Simulation summary

rSCAN run on Pb2TiSnO6 (P4/mmm) (remark: doubtful) finished: conduction-band effective mass = 0.77 m0
r²SCAN run on K3LaI6 (Fm-3m), at the lattice parameters of K3LaBr6 finished: conduction-band effective mass = 0.74 m0
GFN1-xTB (tight binding) run on B2NP (Cm), (001) plane strained biaxially by -0.75% (remark: doubtful) finished: conduction-band effective mass = 1.75 m0
optB88-vdW run on HfSnS3Se (P3m1), uniaxial strain ε = +1.2% along [1-100] (remark: doubtful) finished: conduction-band effective mass = 0.46 m0
GGA-PBEsol run on Ga3AlAs4 (R3m) finished: conduction-band effective mass = 0.04 m0
rSCAN run on W2MoO9 (Cmmm) (remark: doubtful) finished: conduction-band effective mass = 0.26 m0
r²SCAN run on MoSeTe (R3m) finished: conduction-band effective mass = 0.50 m0
r²SCAN run on Mg2Zn3O5 (Imm2), (001) plane strained biaxially by -0.5% finished: conduction-band effective mass = 0.28 m0
r²SCAN run on Ge2ZrTiO8 (P2), (001) plane strained biaxially by +1.5% finished: conduction-band effective mass = 2.05 m0
rev-vdW-DF2 run on ZnGeO2 (P4mm) finished: conduction-band effective mass = 0.87 m0
GGA-PBE run on Ba2SrZr3O9 (P4mm), at the lattice parameters of Ba2SrTi3O9 finished: conduction-band effective mass = 0.57 m0
r²SCAN run on chromium difluoride (CrF2) (P21/c), under uniaxial strain of +2.25% in the [100] direction, other dimensions fixed finished: conduction-band effective mass = 2.56 m0